Computed values

According to r2SCAN+D3(BJ), a freestanding sheet of monoclinic TaWMo2S8 (space group #8) (layer count 1) has an average nearest-neighbor distance ⟨dNN⟩ of 2.408 Å, a separation of the outermost nuclei along the surface normal of 3.116 Å, an a-axis lattice constant of 3.225 Å and a lattice parameter b of 11.16 Å.